Calculated properties

| Formula | Space group | Case | Functional | Remark | Result |
|---|---|---|---|---|---|
| Cd₂HgSe₃ | P3m1 | neutral vacancy on the cadmium sublattice (site 2 of 2), 24-atom cell | PBE+D3(BJ) | doubtful | net spin moment of the cell 0.262 μB; largest spin moment on one atom 0.036 μB |
| thortveitite-type manganese(II) pyrovanadate | - | neutral vacancy on the oxygen sublattice (4-fold site), 33-atom cell | GGA-PBEsol | - | net spin moment of the cell 32 μB; largest spin moment on one atom 4.640 μB |
| In3As2Sb | P3m1 | neutral Sb vacancy, 24-atom cell | HSE | doubtful: the moment doesn't fit the electron count, so bands are partly filled on this k-mesh | net spin moment of the cell 0.523 μB; largest spin moment on one atom 0.054 μB |
| Li2GaAlTe4 | I-4 | neutral Al vacancy, 32-atom cell | PBE+D3(BJ) | doubtful | net spin moment of the cell 0.918 μB |
| ordered Sn₀.₂Si₀.₈C | R3m | substitutional nitrogen on the carbon site (site 3 of 5), 6.67% N | r²SCAN | doubtful | net spin moment of the cell 0.250 μB; largest spin moment on one atom 0.019 μB |
| LuFeGaO₄ | R3m | neutral hydrogen in an interstitial position, 28-atom cell | GGA-PBEsol | - | net spin moment of the cell 15.18 μB; largest spin moment on one atom 3.670 μB |
| ScBiAl₂O₆ | R3 | neutral vacancy on the bismuth sublattice, 40-atom cell | LAK | doubtful | net spin moment of the cell 0.000 μB; largest spin moment on one atom 0.000 μB |
| W₃MoSSe₇ | P3m1 | substitutional bismuth on the tungsten site (site 3 of 3), 1 in 9 | r2SCAN+rVV10 | doubtful | net spin moment of the cell 0.324 μB; largest spin moment on one atom 0.077 μB |
| BiSb₃Se₆ | - | neutral vacancy on the selenium sublattice (site 4 of 6) in a sheet, 20-atom cell | GGA-PBE | - | net spin moment of the cell 0.000 μB; largest spin moment on one atom 0.000 μB |
| ordered InAs₀.₅Sb₀.₅ | P3m1 | neutral antisite antimony on the indium sublattice (next to 1 As and 3 Sb), 36-atom cell | LDA | doubtful | net spin moment of the cell 0.000 μB |
| MoCoSi | F4̄3m | substitutional ruthenium on the cobalt site, 25% Ru | GGA-PBE | - | net spin moment of the cell 0.001 μB; largest spin moment on one atom 0.000 μB |
| LiF | Fm-3m | neutral F interstitial, 32-atom cell | PW91 | - | net spin moment of the cell 1 μB; largest spin moment on one atom 0.404 μB |
| TiSiC₂ | P3m1 | substitutional nitrogen on the carbon site (site 6 of 6), 1 in 24 | GGA-PBEsol | doubtful | net spin moment of the cell 0.246 μB; largest spin moment on one atom 0.023 μB |
| wurtzite boron nitride | - | substitutional titanium on the boron site, 1 in 24 | GGA-PBE | doubtful | net spin moment of the cell 1 μB |
| Ga₃Al₄As₇ | Cm | neutral vacancy on the arsenic sublattice (site 7 of 7), 42-atom cell | LDA | doubtful | net spin moment of the cell 0.251 μB; largest spin moment on one atom 0.020 μB |
| TaFeSb | I4̄m2 | neutral vacancy on the tantalum sublattice, under -0.5% of biaxial strain in the (001) plane (on the ordered crystal's own axes), 24-atom cell | TPSS | doubtful: the moment doesn't fit the electron count, so bands are partly filled on this k-mesh | net spin moment of the cell 1.338 μB; largest spin moment on one atom 0.412 μB |